DFT results

DFT (r2SCAN) predicts that Sc2Ni3Al9 [C2/c] has a nearest neighbours (Ni–Al) of 2.40 Å and a nearest neighbours (Sc–Al) of 2.87 Å.